Simulation summary

monoclinic Ga5N2P2As (C2, #5) (C2-ordered) was studied in r²SCAN, where its density equals 5.121 g/cc, its mean nearest-neighbour (NN) spacing equals 2.185 Å, its lattice parameter a equals 5.165 Å, its b lattice parameter equals 24.96 Å, its lattice parameter c equals 5.167 Å and its cell angle beta (conventional cell) equals 90.00 degrees.

tetragonal SnCuPd (P4/nmm, #129) was studied in MACE-MPA-0 (machine-learned potential), where its bulk modulus B equals 98 GPa.

Within HSE06, cubic TaSrO3 (biaxial ε∥ = +4.5%, (110) plane) is found to have a mean atomic volume of 13.7 A^3/atom.

Ba3SrZn3F14 (P31m) was studied in r²SCAN, where its formation enthalpy equals -3.54 eV atom⁻¹.